First-principles data

| Compound | Symmetry | measured | Theory | Result |
|---|---|---|---|---|
| monoclinic Na2P2S6 | P21/m, No. 11 | - | r2SCAN | D_calc 2.07 g/cm^3; decomposition energy (negative if stable) -10 meV per atom; E_coh per atom 3.35 eV atom⁻¹ |
| trigonal NaRhTe2 | P-3m1, No. 164 | - | r2SCAN+rVV10 | D_calc 6.40 g/cm^3; decomposition energy (negative if stable) 10 meV per atom; E_coh per atom 3.68 eV atom⁻¹ |
| monoclinic La5Ir2O12 | C2/m, No. 12 | - | r2SCAN | D_calc 7.20 g/cm^3; decomposition energy (negative if stable) -24 meV per atom; E_coh per atom 6.39 eV atom⁻¹ |
| VMo3O6 | R3 | - | r2SCAN+U | D_calc 6.25 g/cm^3; decomposition energy (negative if stable) 11 meV per atom |
| zinc-blende indium antimonide | - | density = 5.77 g/cm³ (cubic -43m) | LDA | D_calc 5.86 g/cm^3; decomposition energy (negative if stable) -83 meV per atom; total DOS at the Fermi energy 0.00 per eV per atom |
| rhombohedral Al8C5N | R-3m, No. 166 | - | r2SCAN | D_calc 2.98 g/cm^3; decomposition energy (negative if stable) 207 meV per atom; E_coh per atom 5.32 eV atom⁻¹; total DOS at the Fermi energy 0.11 per eV per atom |
| BiScS3 | R3c | - | r2SCAN+rVV10 | D_calc 4.91 g/cm^3; decomposition energy (negative if stable) 40 meV per atom; E_coh per atom 4.47 eV atom⁻¹ |
| tetragonal SrPd4Si2 | P42/mnm, No. 136 | - | r2SCAN | D_calc 7.96 g/cm^3; decomposition energy (negative if stable) 45 meV per atom; E_coh per atom 4.64 eV atom⁻¹; total DOS at the Fermi energy 0.52 per eV per atom |
| Ta3W4 | I4/mmm | - | r2SCAN | D_calc 18.21 g/cm^3; decomposition energy (negative if stable) 4 meV per atom; E_coh per atom 8.07 eV atom⁻¹; total DOS at the Fermi energy 0.56 per eV per atom |
| hexagonal TmFe6Sn6 | P6/mmm, No. 191 | - | r2SCAN | D_calc 8.94 g/cm^3; decomposition energy (negative if stable) 61 meV per atom; total DOS at the Fermi energy 0.42 per eV per atom |
| orthorhombic AgAl3As2Te2 | Cmm2, No. 35 | - | r2SCAN+rVV10 | D_calc 4.71 g/cm^3; decomposition energy (negative if stable) 104 meV per atom; E_coh per atom 3.59 eV atom⁻¹ |
| monoclinic Ca2LaTaO6 | Pc, No. 7 | - | r2SCAN+rVV10 | D_calc 6.10 g/cm^3; decomposition energy (negative if stable) -10 meV per atom; E_coh per atom 6.91 eV atom⁻¹ |
| orthorhombic SnPOF7 | Pbca, No. 61 | - | r2SCAN+rVV10 | D_calc 3.44 g/cm^3; decomposition energy (negative if stable) 47 meV per atom; E_coh per atom 4.25 eV atom⁻¹ |
| rock-salt lanthanum phosphide | - | density = 5.18 g/cm³ (cubic, theoretical density), cohesive energy = 1050 kJ/mol (heats of formation) | r2SCAN | D_calc 5.04 g/cm^3; decomposition energy (negative if stable) -236 meV per atom; E_coh per atom 5.49 eV atom⁻¹ |
| K3NaSe2 | P21/m | - | r2SCAN+rVV10 | D_calc 2.73 g/cm^3; decomposition energy (negative if stable) 4 meV per atom; E_coh per atom 2.85 eV atom⁻¹ |
| orthorhombic Mg2Cu | Fddd, No. 70 | - | r2SCAN | D_calc 3.52 g/cm^3; decomposition energy (negative if stable) -34 meV per atom; E_coh per atom 2.54 eV atom⁻¹; total DOS at the Fermi energy 0.28 per eV per atom |
| orthorhombic Ni5RhIn3Ge3 | Pmm2, No. 25 | - | r2SCAN | D_calc 8.27 g/cm^3; decomposition energy (negative if stable) 119 meV per atom; E_coh per atom 4.14 eV atom⁻¹; total DOS at the Fermi energy 0.45 per eV per atom |
| tetragonal CePtCuGe2 | P4/nmm, No. 129 | - | r2SCAN+rVV10 | D_calc 9.90 g/cm^3; decomposition energy (negative if stable) 0 meV per atom; E_coh per atom 5.32 eV atom⁻¹; total DOS at the Fermi energy 0.45 per eV per atom |
| hexagonal Zr7Pt3 | P63mc, No. 186 | - | r2SCAN | D_calc 9.39 g/cm^3; decomposition energy (negative if stable) 5 meV per atom; E_coh per atom 6.42 eV atom⁻¹; total DOS at the Fermi energy 1.04 per eV per atom |
| tetragonal TlBa8Ag7Te8F8 | I-4m2, No. 119 | - | r2SCAN+rVV10 | D_calc 6.64 g/cm^3; decomposition energy (negative if stable) 34 meV per atom; E_coh per atom 4.33 eV atom⁻¹ |
| triclinic Tb2CuGe4O12 | P-1, No. 2 | - | r2SCAN | D_calc 5.68 g/cm^3; decomposition energy (negative if stable) 21 meV per atom |
| monoclinic AgGaTeSe | Cc, No. 9 | - | r2SCAN | D_calc 5.76 g/cm^3; decomposition energy (negative if stable) 11 meV per atom; E_coh per atom 3.06 eV atom⁻¹ |
| TiNb3Al2C2 | P3m1 | - | r2SCAN | D_calc 5.85 g/cm^3; decomposition energy (negative if stable) 9 meV per atom; E_coh per atom 6.46 eV atom⁻¹; total DOS at the Fermi energy 0.38 per eV per atom |
| orthorhombic Ca2(O2)F2 | Cmce, No. 64 | - | r2SCAN | D_calc 3.34 g/cm^3; decomposition energy (negative if stable) 132 meV per atom; E_coh per atom 5.01 eV atom⁻¹ |